Simulation summary

triclinic Li2Ca2Si5O13 [P-1, #2] by DFT-r2SCAN -> elastic stiffness C24 -6.7 GPa, elastic stiffness C25 3.9 GPa, elastic stiffness C26 -8.8 GPa, elastic stiffness C34 0.0 GPa, elastic stiffness C35 0.2 GPa, elastic stiffness C36 -0.1 GPa